CaAgZn4 (F-43m)
functional: DFT-r2SCAN
Bader volume averaged over Ca sites: 13.0 Å3
Bader volume averaged over Ag sites: 21.9 Å3
Bader volume averaged over Zn sites: 16.8 Å3

lanthanum manganese palladium silicide (LaMnPdSi2) (I-4m2, tetragonal)
functional: DFT-r2SCAN
mean atomic volume: 18.4 Å3/atom